Simulation summary

| Compound | System | Method | Remark | ΔEB(Pt 4f) relative to the mean line inside the electrode [eV] |
|---|---|---|---|---|
| amorphous ZrO₂ MIM capacitor with Pt(111) electrodes | Pt atom (bonded to 1 O at 2.10 Å and 9 Pt at 2.72 to 2.88 Å; in the electrode's outer plane) in a stack | r2SCAN ΔSCF | atoms' shifts narrowly missed their lab check; one small model of the interface | 0.45 |